formula & space group & theory & atomic volume [A^3/atom] \\
\hline
sulvanite-type copper tantalum telluride & - & r2SCAN & 26 \\
LaMg3Ga2 & C2/m & r2SCAN & 23 \\
Pb(SeO3)2 & P2_1/c & r2SCAN+rVV10 & 16 \\
ZnHPO4·H2O & P1 & r2SCAN+rVV10 & 11 \\